A surface Ru atom (bonded to 9 Ru, and to Cl and Si of the adsorbate; level with the adsorbate-free surface's top heavy atom) beside intact adsorbed SiCl2 on pristine Ru(0001) (at a coverage of 0.99/nm²) was studied in r2SCAN ΔSCF on r2SCAN+rVV10 geometries (remark: its lab check passed, but had no case like this; at best metastable, as a reacted form is lower), where its Ru 3d5/2 binding energy (referenced to the Fermi level, calibrated to one measured line) equals 279.76 eV, its XPS chemical shift of Ru 3d5/2 from the substrate component equals -0.24 eV, its initial-state component of the Ru 3d5/2 binding energy shift with respect to the substrate line equals -0.19 eV and its relaxation contribution to the Ru 3d5/2 chemical shift with respect to the substrate peak equals -0.05 eV.